Computed values

Q: What does r2SCAN+rVV10 and r2SCAN give for CuHg2AlTe4 (copper mercury aluminum telluride) (Pmn21)?
A: The largest longitudinal piezoelectric stress constant is 0.11 C m⁻², the maximum longitudinal piezoelectric strain constant is 2.8 pC/N, the largest shear piezoelectric strain coefficient is 6.2 pC/N, the magnitude of the piezoelectric charge constant under hydrostatic pressure is 1.6 pC/N, the largest longitudinal open-circuit electric field per unit uniaxial stress is 19.3 mV m/N and the maximum thickness-mode electromechanical coupling coefficient k_t² is 0.1 %.

Q: What does DFT-r2SCAN give for Na3SbO3 (I-43m)?
A: The largest longitudinal piezoelectric stress constant is 0.05 C m⁻², the maximum longitudinal piezoelectric strain constant is 0.7 pC/N, the largest shear piezoelectric strain coefficient is 1.2 pC/N, the magnitude of the piezoelectric charge constant under hydrostatic pressure is 0.0 pC/N, the largest longitudinal open-circuit electric field per unit uniaxial stress is 12.3 mV m/N and the maximum thickness-mode electromechanical coupling coefficient k_t² is 0.0 %.

Q: What does r2SCAN+rVV10 and r2SCAN give for barium trisulfide (P-421m)?
A: The largest longitudinal piezoelectric stress constant is 0.32 C m⁻², the maximum longitudinal piezoelectric strain constant is 5.0 pC/N, the largest shear piezoelectric strain coefficient is 9.1 pC/N, the magnitude of the piezoelectric charge constant under hydrostatic pressure is 0.0 pC/N, the largest longitudinal open-circuit electric field per unit uniaxial stress is 49.0 mV m/N and the maximum thickness-mode electromechanical coupling coefficient k_t² is 1.3 %.

Q: What does DFT-r2SCAN give for α-cristobalite silica?
A: The largest longitudinal piezoelectric stress constant is 0.00 C m⁻², the maximum longitudinal piezoelectric strain constant is 0.0 pC/N, the largest shear piezoelectric strain coefficient is 0.1 pC/N, the magnitude of the piezoelectric charge constant under hydrostatic pressure is 0.0 pC/N, the largest longitudinal open-circuit electric field per unit uniaxial stress is 0.0 mV m/N and the maximum thickness-mode electromechanical coupling coefficient k_t² is 0.0 %.

Q: What does DFT-r2SCAN give for CaAg2SiS4 (I222)?
A: The largest longitudinal piezoelectric stress constant is 0.60 C m⁻², the maximum longitudinal piezoelectric strain constant is 22.0 pC/N, the largest shear piezoelectric strain coefficient is 45.8 pC/N, the magnitude of the piezoelectric charge constant under hydrostatic pressure is 0.0 pC/N, the largest longitudinal open-circuit electric field per unit uniaxial stress is 152 mV m/N and the maximum thickness-mode electromechanical coupling coefficient k_t² is 3.9 %.

Task: estimate the r2SCAN+rVV10 and r2SCAN result for MgAl2Se4 (I-4).
Answer: largest longitudinal piezoelectric stress constant 0.22 C m⁻², maximum longitudinal piezoelectric strain constant 3.7 pC/N, largest shear piezoelectric strain coefficient 9.2 pC/N, magnitude of the piezoelectric charge constant under hydrostatic pressure 0.0 pC/N, largest longitudinal open-circuit electric field per unit uniaxial stress 55.6 mV m/N and maximum thickness-mode electromechanical coupling coefficient k_t² 0.9 %

Q: What does r2SCAN+rVV10 and r2SCAN give for Mg3TeSe2 (Cc)?
A: The largest longitudinal piezoelectric stress constant is 0.25 C m⁻², the maximum longitudinal piezoelectric strain constant is 5.3 pC/N, the largest shear piezoelectric strain coefficient is 9.3 pC/N, the magnitude of the piezoelectric charge constant under hydrostatic pressure is 0.1 pC/N, the largest longitudinal open-circuit electric field per unit uniaxial stress is 84.3 mV m/N and the maximum thickness-mode electromechanical coupling coefficient k_t² is 1.3 %.

Q: What does r2SCAN+rVV10 and r2SCAN give for CdZnTe2 (R3m)?
A: The largest longitudinal piezoelectric stress constant is 0.03 C m⁻², the maximum longitudinal piezoelectric strain constant is 0.8 pC/N, the largest shear piezoelectric strain coefficient is 1.6 pC/N, the magnitude of the piezoelectric charge constant under hydrostatic pressure is 0.1 pC/N, the largest longitudinal open-circuit electric field per unit uniaxial stress is 8.5 mV m/N and the maximum thickness-mode electromechanical coupling coefficient k_t² is 0.0 %.